Calculated properties

At the LAK on r2SCAN geometries level, an O atom (bonded to 2 In and 1 Ga; 3.14 Å from the defect) at interstitial H (charge -1; as a hydroxyl; nearest metals Ga at 2.6 Å, In at 2.9 Å, In at 3.0 Å, Ga at 3.8 Å and Zn at 3.8 Å) in amorphous InGaZnO4 of low density (4.75 g/cm³) (remark: such values missed their lab check; a learned potential made the glass; metals trap two of the electrons, and in HSE06 such forms are almost never as stable as charge +1) shows a ¹⁷O quadrupole coupling C_Q (eQV_zz/h) of 5.22 MHz.